* reactant complex of the gas-phase protolysis SiH3N(CH3)2 + CH3C(O)OH → SiH2(N(CH3)2)(OC(CH3)(O)) + H2, singlet: PW6B95-D3(BJ)//ωB97X-D3(BJ) (remark: not checked against measurements) relative enthalpy at 298 K (vs. separated reactants) -32.5 kJ/mol
* reactant complex of the gas-phase protolysis NiCl2 + (CH3)2NNH2 → Ni(CH3N(CH3)NH)Cl + HCl, in the S = 1 spin state: r2SCAN-D4//ωB97X-D3(BJ) (remark: not checked against measurements) relative enthalpy at 298 K (vs. separated reactants) -135.3 kJ/mol
* the product complex of the gas-phase ligand exchange Cu(dmap)2 + AlH(CH3)2 → CuH(dmap) + Al(dmap)(CH3)2, doublet; dmap: 1-dimethylamino-2-propoxide: PW6B95-D3(BJ)//ωB97X-D3(BJ) (remark: not checked against measurements) relative enthalpy at 298 K (vs. separated reactants) -257.6 kJ/mol
* the reactant complex of the gas-phase abstraction Si(OCH3)4 + Br → Si(OCH2)(OCH3)3 + HBr, doublet: ωB97M-V//ωB97X-D3(BJ) (remark: not checked against measurements) relative enthalpy at 298 K (vs. separated reactants) -10.8 kJ/mol
* intermediate of the gas-phase protolysis Ru(Me-amd)2(CO)2 + HCl → Ru(Me-amd)Cl(CO)2 + HMe-amd, singlet, whose only reacting bonds are the old Ru-N and the new H-N; HMe-amd: N,N'-dimethylacetamidine, Me-amd: N,N'-dimethylacetamidinate: r2SCAN-D4//ωB97X-D3(BJ) (remark: not checked against measurements) relative enthalpy at 298 K (vs. separated reactants) -41.2 kJ/mol
* intermediate minimum on the potential energy surface for the gas-phase ligand exchange WHBr$_{4}$ + BH$_{3}$ → WH$_{2}$Br$_{3}$ + BH$_{2}$Br, doublet, with both the old and the new bonds: PBE0-D3(BJ)//ωB97X-D3(BJ) (remark: not checked against measurements; strong spin-orbit coupling is left out) relative enthalpy at 298 K (vs. separated reactants) -94.0 kJ/mol
* reactant complex of the gas-phase oxidative addition Ir(Me-amd)(CO) + CH3CH2I → Ir(Me-amd)(C2H5)I(CO), singlet; Me-amd: N,N'-dimethylacetamidinate: ωB97M-V//ωB97X-D3(BJ) (remark: not checked against measurements) relative enthalpy at 298 K (vs. separated reactants) -133.7 kJ/mol
* prereaction complex for the ligand exchange Sn(CH$_{3}$)Cl$_{3}$(g) + Al(CH$_{3}$)$_{3}$(g) → Sn(CH$_{3}$)$_{2}$Cl$_{2}$(g) + Al(CH$_{3}$)$_{2}$Cl(g), singlet: ωB97M-V//ωB97X-D3(BJ) (remark: not checked against measurements) relative enthalpy at 298 K (vs. separated reactants) -33.4 kJ/mol
* the reactant complex of the gas-phase ligand exchange Hf(N(CH3)2)4 + Al(CH3)3 → Hf(N(CH3)2)3(CH3) + Al(N(CH3)2)(CH3)2, singlet: ωB97M-V//ωB97X-D3(BJ) (remark: not checked against measurements) relative enthalpy at 298 K (vs. separated reactants) -123.7 kJ/mol
* prereaction complex for the ligand exchange TiHCl$_{3}$(g) + BH$_{3}$(g) → TiH$_{2}$Cl$_{2}$(g) + BH$_{2}$Cl(g), singlet: r2SCAN-D4//ωB97X-D3(BJ) (remark: not checked against measurements) relative enthalpy at 298 K (vs. separated reactants) -204.5 kJ/mol
* an intermediate of the gas-phase ligand exchange CoCl2 + AlH(CH3)2 → CoHCl + Al(CH3)2Cl, quartet, with both the old and the new bonds: ωB97M-V//ωB97X-D3(BJ) (remark: not checked against measurements) relative enthalpy at 298 K (vs. separated reactants) -149.5 kJ/mol
* the product complex of the gas-phase ligand exchange AlF3 + Al(N(CH3)2)3 → Al(N(CH3)2)F2 + Al(N(CH3)2)2F, singlet: PBE0-D3(BJ)//ωB97X-D3(BJ) (remark: not checked against measurements) relative enthalpy at 298 K (vs. separated reactants) -298.5 kJ/mol
* the reactant complex of the gas-phase protolysis Ti(CH3O)3Br + CH3OH → Ti(CH3O)4 + HBr, singlet: ωB97M-V//ωB97X-D3(BJ) (remark: not checked against measurements) relative enthalpy at 298 K (vs. separated reactants) -46.6 kJ/mol
* pre-reaction complex of the gas-phase protolysis Ru(NH$_{2}$)$_{2}$Cl$_{2}$ + NH$_{3}$ → Ru(NH$_{2}$)$_{3}$Cl + HCl, singlet: r2SCAN-D4//ωB97X-D3(BJ) (remark: not checked against measurements) relative enthalpy at 298 K (vs. separated reactants) -130.2 kJ/mol
* prereaction complex for the ligand exchange CuI(g) + BCl$_{3}$(g) → CuCl(g) + BCl$_{2}$I(g), singlet: PBE0-D3(BJ)//ωB97X-D3(BJ) (remark: not checked against measurements) relative enthalpy at 298 K (vs. separated reactants) -67.2 kJ/mol
* reactant complex of the gas-phase oxidative addition Ru(Me-amd)2(CO) + CH3OH → RuH(Me-amd)2(CH3O)(CO), singlet; Me-amd: N,N'-dimethylacetamidinate: PW6B95-D3(BJ)//ωB97X-D3(BJ) (remark: not checked against measurements) relative enthalpy at 298 K (vs. separated reactants) -76.5 kJ/mol